Calculated properties

* MoWPt4Co2 (Amm2), 1 + 1 superlattice: SevenNet-l3i5 (machine-learned potential) atomic volume 14.4 A^3/atom
* Co1 Pt1 Rh1 W1 (No. 40), m/n superlattice, m = 1, n = 1: HISS theoretical bandgap 0.00 eV
* Co2 Ga4 Mn1 (No. 123): PBEsol magnetization M 0.23 Bohr magnetons per atom
* Cu3Ag3Sn2 (P21/m), 2 + 2 superlattice: PBEsol electronic DOS in a window of about ±0.4 eV centered on the Fermi energy 0.278 states/eV per atom